crystal, space group, case, functional, remark, formation energy E_f [eV]
Hf4IrZn3, Pmmm, "neutral vacant Hf site (Vac_Hf) (next to 6 Hf, 4 Ir and 4 Zn), 32-atom cell, chemical potentials of the pure elements", r2SCAN meta-GGA, -, 1.51
Sr2Pd3InSn4, P-4m2, "neutral antisite Pd on the Sn sublattice (Pd_Sn) (site 3 of 3), 30-atom cell, chemical potentials of the pure elements", r2SCAN meta-GGA, -, 0.51
MgRu2Sn2, P4/mbm, "neutral antisite Mg on the Ru sublattice (Mg_Ru), 30-atom cell, chemical potentials of the pure elements", PET-OMAD-S (machine-learned potential), -, 0.80
Co7Ni5, Pmm2, "neutral vacant Ni site (Vac_Ni) (next to 5 Co and 7 Ni), 36-atom supercell, Ni-rich conditions", DFT (PBEsol), -, 1.92
MnZnSnSe4, Imma, "neutral antisite Sn on the Se sublattice (Sn_Se) (next to 2 Mn, 1 Sn and 1 Zn), 28-atom cell, chemical potentials of the pure elements", HSE06 hybrid DFT, doubtful: it includes the strain energy of another functional's geometry, 2.35
Ta3V2N5, P-6m2, "neutral N vacancy (site 3 of 3), 40-atom cell, from the pure elements", DFT (PBEsol), -, 4.78
Ca2Rh4Sn3Sb, P-4m2, "neutral vacant Sn site (Vac_Sn) (4-fold site), 30-atom cell, chemical potentials of the pure elements", PET-OMat-S (machine-learned potential), -, 1.52
Ta4Nb4CN3, P3m1, "neutral O interstitial, 48-atom cell, from the pure elements", SevenNet-l3i5 (machine-learned potential), -, -2.53
Rh3Sn7, Im-3m, "neutral antisite Rh on the Sn sublattice (Rh_Sn) (7-fold site), 40-atom supercell, Rh-rich conditions", r2SCAN+D3(BJ)-ATM, doubtful, -0.47
Li3RhH4, Cmcm, "neutral Li interstitial (Li_i), 48-atom cell, chemical potentials of the pure elements", mBEEF, doubtful: it includes the strain energy of another functional's geometry, -0.11
VPd5As, P4/mmm, "neutral Pd vacancy (12-fold site), 28-atom cell, from the pure elements", SevenNet-l3i5 (machine-learned potential), -, 1.57
NbW2SnS8, P3m1, "neutral vacant W site (Vac_W) (site 2 of 2), 36-atom cell, chemical potentials of the pure elements", MACE-MPA-0 (machine-learned potential), doubtful: it includes the strain energy of another functional's geometry, 4.47
Cu7Al, Fm-3m, "neutral vacant Cu site (Vac_Cu) (next to 12 Cu), 32-atom supercell, Al-rich conditions", r2SCAN meta-GGA, -, 0.91
Ga4PAs2Sb, Amm2, "neutral vacant As site (Vac_As), 32-atom cell, chemical potentials of the pure elements", AM05, doubtful: it includes the strain energy of another functional's geometry, 2.33
Cd8S5SeTe2, Pmm2, "neutral vacant Cd site (Vac_Cd) (site 1 of 6), 32-atom cell, chemical potentials of the pure elements", DFT (PBEsol), doubtful, 2.60
Zr4GaSnN2, P-6m2, "neutral antisite Zr on the Ga sublattice (Zr_Ga), 32-atom cell, chemical potentials of the pure elements", r2SCAN+SOC, doubtful: it includes the strain energy of another functional's geometry, 1.55
Ca3Cu2Zn2Sb4, P-3m1, "neutral antisite Zn on the Sb sublattice (Zn_Sb) (4-fold site), 44-atom cell, chemical potentials of the pure elements", DFT (PBEsol), -, 1.43
TiWSi, Pnma, "neutral antisite Si on the W sublattice (Si_W), 24-atom cell, chemical potentials of the pure elements", r2SCAN meta-GGA, -, 1.21
H4CoO2Br2, C2/m, "neutral interstitial Kr (Kr_i), 27-atom cell, chemical potentials of the pure elements", DFT (PBEsol), -, 1.35
ordered Hg0.125Zn0.875S, Cm, "neutral vacant Zn site (Vac_Zn) (site 4 of 7), 32-atom cell, chemical potentials of the pure elements", DFT (PBEsol), -, 4.02
CuInAl4O8, F-43m, "neutral antisite Cu on the Al sublattice (Cu_Al), 56-atom cell, chemical potentials of the pure elements", PET-OMat-S (machine-learned potential), -, 5.15
Hf4AlC2Se, P-6m2, "neutral vacant Al site (Vac_Al), 32-atom cell, chemical potentials of the pure elements", HSE06 hybrid DFT, doubtful: it includes the strain energy of another functional's geometry, 3.07
Hf12TiAl3, P4/mmm, "neutral interstitial Ar (Ar_i), 32-atom cell, chemical potentials of the pure elements", r2SCAN meta-GGA, -, 6.61
ordered GaP0.25As0.75, P3m1, "neutral antisite P on the As sublattice (P_As) (site 2 of 6), 48-atom cell, chemical potentials of the pure elements", PET-OMat-S (machine-learned potential), -, -0.16
Ba2Au4GaGe3, P-4m2, "neutral vacant Ba site (Vac_Ba), 30-atom cell, chemical potentials of the pure elements", PET-OMat-S (machine-learned potential), -, 3.24
Ba2ScBiO6, R-3, "neutral Li interstitial, 30-atom cell, from the pure elements", DFT (PBEsol), -, 0.01
HfZrAg, P4/nmm, "neutral interstitial O (O_i), 24-atom cell, chemical potentials of the pure elements", MS1, doubtful: it includes the strain energy of another functional's geometry, -5.65
V3W, Fm-3m, "neutral interstitial H (H_i), 32-atom supercell, W-rich conditions", SG4, doubtful: it includes the strain energy of another functional's geometry, -0.33
MoPtNi4, F-43m, "neutral vacant Ni site (Vac_Ni), 24-atom cell, chemical potentials of the pure elements", MS0, doubtful: it includes the strain energy of another functional's geometry, 0.85
Ni2B, Pnma, "neutral B interstitial (B_i), 24-atom supercell, Ni-rich conditions", DFT-LDA, doubtful: it includes the strain energy of another functional's geometry, 1.27
MgLa14Bi, P4/mmm, "neutral vacant La site (Vac_La) (site 4 of 5), 32-atom cell, chemical potentials of the pure elements", DFT (PBEsol), -, 1.63
Cd2Zn4S3Se3, Pm, "neutral vacant S site (Vac_S) (site 2 of 3), 24-atom cell, chemical potentials of the pure elements", HSE06 hybrid DFT, doubtful: it includes the strain energy of another functional's geometry, 3.41